Calculated properties

Calculations on BaLaNO (R3m) (-2.4% (0001) biaxial strain, out-of-plane dimension fixed) with PBEsol yield a CBM effective mass of 0.70 m_0.
Calculations on Sb4SSe3Te2 (R3m) (-1% equibiaxial strain in (0001)) with r2SCAN+D3(BJ) yield a CBM effective mass of 0.16 m_0.
Calculations on BaGa2Al2O7 (R32) with LAK yield a CBM effective mass of 0.47 m_0.
Calculations on C8H6I4 (P-1) (at 3 GPa) with HSE06+D3(BJ) (remark: doubtful) yield a CBM effective mass of 2.87 m_0.
With HSE06, we obtain for SrHfSn2O6 (F-43m) (remark: doubtful) a CBM effective mass of 0.35 m_0.
With rev-vdW-DF2, we obtain for AsH4Br (P4/nmm) a CBM effective mass of 0.73 m_0.
Calculations on silver cyanide (AgCN) (R3m) (-1% equibiaxial strain in (11-20)) with GLLB-SC yield a CBM effective mass of 0.74 m_0.
With r²SCAN, we obtain for C14H12N2S4 (P-1) (remark: doubtful) a CBM effective mass of 2.19 m_0.
With r²SCAN, we obtain for pavonite (AgBi3S5) (-1.5% equibiaxial strain in (100)) a CBM effective mass of 0.34 m_0.
With r²SCAN, we obtain for Mg3Cd3SSe5 (P3m1) a CBM effective mass of 0.18 m_0.
Calculations on ordered Hf0.5Ti0.5O2 (P4/nmm) (constrained to the HfZrO4 lattice) with r²SCAN yield a CBM effective mass of 1.62 m_0.
With LDA, we obtain for Rb2ZnH4 (I4/mmm) a CBM effective mass of 0.32 m_0.